Compound & Space group & System & Functional & Remark & Eb of the most stable configuration found (Eb > 0 for attraction) [eV] \\
\hline
Cu & Fm-3m, no. 225 & Al_Cu–F_Cu defect pair, periodic simulation cell of 108 sites & RPBE on rescaled r2SCAN geometries & the same calculation in r2SCAN missed its lab check on indium's pairs in Cu and Ag & 0.490 \\